compound  case  theory  remark  core-level Hf 4f7/2 binding energy (from the vacuum level of the adsorbate-free surface, calibrated to one measured line) [eV]
bare m-HfO2(-111) surface  surface Hf atom (bonded to 6 O, and to N of the adsorbate; 1.1 Å below the adsorbate-free surface's top heavy atom) beside intact adsorbed SiMe2(NMe2)2, adsorbed at a surface density of 0.76 × 10¹⁴ per cm²  r2SCAN ΔSCF on r2SCAN+rVV10 geometries  its lab check passed, but had no case like this; its calibration, in a metal, may not carry over; at best metastable, as a reacted form is lower; less sure for a transition metal in a compound  21.76